{"formula": "diamond (carbon)", "case": "O(C)-Ge(C), charge -1, spin 1/2, about C1 symmetry, nucleus: C with 3 C at 1.48 to 1.49 Å, with the most spin", "xc": "DD-PBE0 on HSE06 geometries", "¹³C isotropic hyperfine parameter a_iso [MHz]": 149, "axial component b of the carbon-13 hyperfine tensor (A∥ = a + 2b) [MHz]": 71.7, "Voronoi atomic spin population ρ [electrons]": 0.599}